Simulation summary

With r2SCAN+U, we obtain for monoclinic SrSnVO5 (C2/c, #15) (remark: elastically unstable) a stiffness coefficient c11 of 160 GPa, a stiffness coefficient c12 of 75.1 GPa, a stiffness coefficient c13 of 53.7 GPa, a stiffness coefficient c22 of 273 GPa, a stiffness coefficient c23 of 84.5 GPa and a stiffness coefficient c33 of 195 GPa.

With r²SCAN, we obtain for tetragonal Zr3NiRu2 (P4/mmm, #123) a stiffness coefficient c11 of 303 GPa, a stiffness coefficient c12 of 108 GPa, a stiffness coefficient c13 of 112 GPa, a stiffness coefficient c33 of 276 GPa, a stiffness coefficient c44 of 63.4 GPa and a stiffness coefficient c66 of 59.0 GPa.

Calculations on Tm5Ir2 (C2/c) with r²SCAN yield a stiffness coefficient c11 of 107 GPa, a stiffness coefficient c12 of 60.4 GPa, a stiffness coefficient c13 of 61.8 GPa, a stiffness coefficient c22 of 110 GPa, a stiffness coefficient c23 of 69.0 GPa and a stiffness coefficient c33 of 117 GPa.

With r2SCAN+rVV10, we obtain for triclinic C13H14O3 (P-1, #2) a stiffness coefficient c24 of 0.2 GPa, a stiffness coefficient c25 of -1.0 GPa, a stiffness coefficient c26 of 1.5 GPa, a stiffness coefficient c34 of -0.7 GPa, a stiffness coefficient c35 of 0.3 GPa and a stiffness coefficient c36 of -1.1 GPa.

Calculations on orthorhombic Mg6PdAu5 (Immm, #71) with r²SCAN yield a stiffness coefficient c44 of 58.8 GPa, a stiffness coefficient c55 of 14.9 GPa and a stiffness coefficient c66 of 59.3 GPa.

Calculations on rhombohedral CaMgAg4In2 (R-3m, #166) with r²SCAN yield a stiffness coefficient c11 of 119 GPa, a stiffness coefficient c12 of 52.1 GPa, a stiffness coefficient c13 of 45.9 GPa, a stiffness coefficient c33 of 67.7 GPa, a stiffness coefficient c44 of 14.0 GPa and a stiffness coefficient c14 of -16.3 GPa.

Calculations on orthorhombic TaV2B4 (Immm, #71) with r²SCAN yield a stiffness coefficient c11 of 646 GPa, a stiffness coefficient c12 of 158 GPa, a stiffness coefficient c13 of 115 GPa, a stiffness coefficient c22 of 529 GPa, a stiffness coefficient c23 of 167 GPa and a stiffness coefficient c33 of 638 GPa.

Calculations on Y3RhGa3Sn2 (P-62m) with r²SCAN yield a stiffness coefficient c11 of 115 GPa, a stiffness coefficient c12 of 48.7 GPa, a stiffness coefficient c13 of 48.3 GPa, a stiffness coefficient c33 of 160 GPa and a stiffness coefficient c44 of 70.4 GPa.